Calculated properties

According to WC, tetragonal Sr2Ge3Al5 (P-4m2) has a formation enthalpy of -0.25 eV/atom.
At the r²SCAN+D3(BJ)-ATM+SOC level, trigonal Cu2ThSb2 (P-3m1) (in the unit cell of Na2ThSb2) shows a calculated minimum vertical band gap of 0.572 eV.
According to vdW-DF3-opt1, trigonal ZrSeTe (P3m1) has a cell volume per atom of 27.2 Å³/atom.
According to DFT (PBEsol), trigonal GaAl3N3As (P3m1) (-0.8% isotropic strain within the (0001) plane) has a lowest optical-branch frequency at the BZ center (negative for an imaginary mode) of 55.40 1/cm.
At the DFT (PBEsol) level, tetragonal ordered Ga0.8Al0.2P (I-4m2) shows a formation enthalpy of -0.44 eV/atom.
At the DFT (PBEsol) level, rhombohedral ordered In0.4Ga0.6As0.2P0.8 (R3m) shows a formation enthalpy of -0.27 eV/atom.
According to DFT (PBEsol), Ag2InBO4 (I-4) has a lowest optical-branch frequency at the BZ center (negative for an imaginary mode) of 14.77 1/cm.
At the HISS+SOC level, rhombohedral In3Te4 (R-3m) (uniaxial [1-100] strain of -0.75%) shows a near-Fermi-level density of states (DOS, window half-width ≈ 0.2 eV) of 0.173 states/eV per atom.
At the r2SCAN meta-GGA level, orthorhombic InGa2Al3Sb6 (Pmm2) shows a hole conductivity effective mass (directional harmonic mean) of 0.246 m_e.
At the r2SCAN meta-GGA level, Hg2InAlI4 (P1) shows a cell volume per atom of 40.5 Å³/atom.
According to DFT-LDA, trigonal CsScCdF6 (P312) has a formation enthalpy of -3.27 eV/atom.
According to HISS, monoclinic dicopper tin trisulfide (Cc) has a calculated minimum vertical band gap of 1.411 eV.
At the optB86b-vdW level, cubic Au3In (Pm-3m) shows a lowest optical-branch frequency at the BZ center (negative for an imaginary mode) of 51.04 1/cm.
According to HSE06 hybrid DFT, Hf3C2N (P-3m1) (+3.6% shear strain between [0001] and [1-100]) has a calculated electronic band gap of 0.00 eV.
According to DFT-LDA, triclinic W2NbMo (P-1) (remark: doubtful: it includes the strain energy of another functional's geometry) has an enthalpy of mixing ΔH_mix from the P21/m end members WMo and WNb of -44.44 meV per atom.
At the r2SCAN meta-GGA level, trigonal ordered Cd0.75Hg0.25S0.5Se0.5 (P3m1) shows an electron effective mass of 0.07 m_e.